Calculations on rhombohedral ordered K₀.₇₅Na₀.₂₅TaO₃ (space group #160) with r2SCAN yield an elastic shear modulus of 103 GPa and an E-modulus of 261 GPa. With PBEsol, we obtain for tetragonal Nb₂SbSi₃ (space group #99) an elastic shear modulus of 123 GPa and an E-modulus of 294 GPa. With r2SCAN, we obtain for hexagonal AlHf₄N₃ (space group #194) an elastic shear modulus of 135 GPa and an E-modulus of 333 GPa. With r2SCAN, we obtain for monoclinic As₅Si₇ (space group #10) an elastic shear modulus of 17 GPa and an E-modulus of 43 GPa.